First-principles data

Formula, Space group, Case, Method, Remark, Result
monoclinic cadmium mercury telluride CdHg7Te8, "C2/m, monoclinic", pressure: 0.5 GPa, GGA-PBEsol, -, N(E) within ~0.4 eV of EF 0.490 states/eV per atom
monoclinic intermetallic Mg3CdHf4Co6, "Pm, monoclinic", -, PET-OMat-S (machine-learned potential), -, V/N 16.4 A^3/atom
rhombohedral B5AlN4P2, "R3, rhombohedral", -, HSE, -, V/N 8.8 A^3/atom
tetragonal beryllium mercury zinc telluride BeHg2ZnTe4, "P-4m2, tetragonal", -, HSE12, -, calculated minimum direct band gap 1.507 eV
Al2TaNbO8, Cm, "-3% biaxial strain in the (100) plane, other dimensions held", r²SCAN, -, directional harmonic mean hole mass ⟨1/mh*⟩⁻¹ 2.749 m₀; energy relative to the unstrained structure 35.15 meV atom⁻¹; mean in-plane stress σ∥ (positive = tensile) -16.58 GPa
trigonal titanium cobalt arsenide TiCo2As2, "P-3m1, trigonal", +1% axial strain in the [1-100] direction, DFT-LDA, -, N(E) within ~0.2 eV of EF 0.869 states/eV per atom
monoclinic CaC2-III, -, -, GGA-PBEsol, doubtful, directional harmonic mean hole mass ⟨1/mh*⟩⁻¹ 2.312 m₀
BaSrCuP2, Cmc21, +1% biaxial strain in the (001) plane, PET-OMAD-S (machine-learned potential), -, energy relative to the unstrained structure 1.631 meV atom⁻¹; mean in-plane stress σ∥ (positive = tensile) 0.728 GPa
tetragonal intermetallic W4Mo3, "I4/mmm, tetragonal", -, GGA-PBEsol, doubtful, N(E) within ~0.2 eV of EF 0.487 states/eV per atom
orthorhombic intermetallic Cu5Al7, "Amm2, orthorhombic", -, EAM (force field), -, V/N 14.9 A^3/atom
tetragonal Cu2CoSiTe4, "I-42m, tetragonal", -, r²SCAN, not the ground state, E_form -0.11 eV atom⁻¹
BaCa2Pb, Cmcm, -, GGA-PBEsol, -, θD^el 157.7 K
orthorhombic intermetallic W2CoPt, "Pmmm, orthorhombic", -, r²SCAN, -, E_form -0.01 eV atom⁻¹
tetragonal barium scandium oxide Ba2Sc2O5, "P4/mmm, tetragonal", pressure: 3 GPa, HSE, -, calculated minimum direct band gap 3.015 eV
trigonal barium molybdenum bismuth oxide BaMoBiO6, "P312, trigonal", -, HSE, -, calculated VBM–CBM gap 0.00 eV
AlGaTe2, Cm, -, rVV10, -, V/N 31.9 A^3/atom